{"formula": "VInYCl6", "sg": "P-31c, No. 163", "xc": "r2SCAN+U+rVV10 shifted to the HSE06 gap", "threshold energy for direct absorption of 1 per micrometer [eV]": 3.94, "calculated offset of the absorption onset above the band gap [eV]": 0.08, "threshold energy for direct absorption of 10 per micrometer [eV]": 4.91, "direct-transition absorption coefficient α(589 nm) [per μm]": 0.00, "ideal solar cell efficiency η (thickness L = 0.5 μm, direct absorption) [%]": 0.1}